Simulation summary

When interstitial H at the threading edge (a-type) dislocation in GaN in P63mc (Burgers vector 1/3⟨11-20⟩, line along [0001], glide plane (1-100), core structure: 8 ring, one defect per 10.4 Å of line) is calculated with r2SCAN meta-GGA (remark: not checked against measurements), the ε(+1/0) − E$_{VBM}$,bulk at the core is 1.43 eV, the ε(0/-1) − E$_{VBM}$,bulk at the core is 1.63 eV and the (+1/-1) transition level above the bulk valence band maximum for the defect in bulk material is 2.22 eV.

We ran r2SCAN meta-GGA on S substituting for N at an a-type threading edge dislocation (TED) in AlN in P6$_{3}$mc, No. 186 (Burgers vector 1/3⟨11-20⟩, line along [0001], glide plane (1-100), core structure: 4 ring, one defect per 10.0 Å of line) (remark: not checked against measurements) and found that its ε(+1/0) − E$_{VBM}$,bulk at the core is 2.71 eV.

We ran r2SCAN meta-GGA on a vacant Ga site at the Ga-core 30° Shockley partial dislocation in GaSb in F-43m, No. 216 (Burgers vector 1/6⟨112⟩, line along ⟨110⟩, glide plane (111), core structure: glide set, with its core atoms paired along the line, one defect per 17.3 Å of line) (remark: not checked against measurements) and found that its (0/-1) transition level above the bulk valence band maximum for the defect in bulk material is 0.06 eV, its (-1/-2) transition level above the bulk valence band maximum for the defect in bulk material is 0.15 eV and its (-2/-3) transition level above the bulk valence band maximum for the defect in bulk material is 0.28 eV.

When O interstitial at the Si-core 90° Shockley partial dislocation in SiC in F-43m, No. 216 (Burgers vector 1/6⟨112⟩, line along ⟨110⟩, glide plane (111), core structure: glide set, with the double-period reconstruction, one defect per 12.3 Å of line) is calculated with r2SCAN meta-GGA (remark: not checked against measurements), the ε(+2/0) − E$_{VBM}$,bulk at the core is 0.63 eV.